{"formula": "Nb2W2Mo", "sg": "No. 139", "case": "+3% (001) biaxial strain", "xc": "DFT (LDA)", "strain along the (001) plane normal [%]": -2.099}
{"formula": "WGeSi", "sg": "No. 107", "xc": "SevenNet-l3i5 (machine-learned potential)", "Voigt–Reuss–Hill shear modulus [GPa]": 94.17, "E_Hill [GPa]": 246.7, "elastic tensor component C11 [GPa]": 300.9, "elastic tensor component C12 [GPa]": 235.1, "elastic tensor component C13 [GPa]": 94.50, "elastic tensor component C33 [GPa]": 494.8}